| Crystal | Symmetry | Theory | Shear modulus [GPa] | Young's modulus [GPa] | expt. |
|---|---|---|---|---|---|
| Sr₅Ir₄As₄Br₂F₄ | #107 | r2SCAN+rVV10 | 36 | 92 | - |
| Ti4Au2SiC2 | P63/mmc | r2SCAN | 82 | 212 | - |
| Y₁₁CrW₁₂O₄₈ (yttrium chromium tungsten oxide) | #10 | r2SCAN+U | 84 | 220 | - |
| intermetallic ReRuOs₂ | #63 | r2SCAN | 253 | 627 | - |
| DyOF (dysprosium oxyfluoride) | #166 | r2SCAN | 73 | 189 | - |
| ordered Zr₀.₅Ti₀.₅Ni | #38 | r2SCAN | 31 | 86 | - |
| ordered HfZnGe₀.₅Si₀.₅ | #107 | r2SCAN | 63 | 163 | - |
| TiPt₅Si (titanium platinum silicide) | #8 | r2SCAN | 55 | 151 | - |
| Cs₅Th₄Ir₁₂Si₈B₄ | #65 | r2SCAN+rVV10 | 17 | 42 | - |
| BC₂N | #25 | r2SCAN+rVV10 | 462 | 1011 | BC2N (cubic (c-BC2N)): shear modulus = 238 GPa (polycrystal, nanostructure, nanocrystalline, Brillouin scattering) |
| Ba3PdNb2O9 | P-3m1 | r2SCAN | 77 | 196 | - |
| intermetallic Pd₇In | #225 | LDA | 56 | 154 | - |